Computed values

* hexagonal Ge6B7As6N7 (P-6, hexagonal): DFT (r2SCAN) atomic volume 17.6 Å³/atom